| compound | symmetry | system | method | binding energy of one added O atom [eV] | volume that one added O atom takes up [Å³] | change of the cell's net moment with one O atom added [μB] |
|---|---|---|---|---|---|---|
| K2O6PV | P2_1/c | O_i | r²SCAN | -0.65 | 10.2 | 0.00 |
| CoHfSn | F-43m | O_i | r²SCAN | 2.51 | 7.7 | 1.59 |